First-principles data

Experiment gives LiBr (Fm-3m) a refractive index of 1.784 (cubic, at 589 nm). We ran r2SCAN meta-GGA on rock-salt LiBr (space group Fm-3m) (remark: of the electrons alone, at long wavelengths) and found that its refractive index n is 1.79 and its optical birefringence is 0.000.